Computed values

Within rev-vdW-DF2, Ru(cyclo[CCHCHCHCHCH])(chd) adsorbed on Ru(0001) precovered with 7.5 CO per nm² (1.59 nm² cell, chd: 1,3-cyclohexadiene) is found to have a net atoms-in-molecules (AIM) charge of the adsorbate of 0.22 e, a Δφ on adsorption of -0.80 eV and a highest harmonic vibrational frequency of the adsorbate of 3145 cm-1.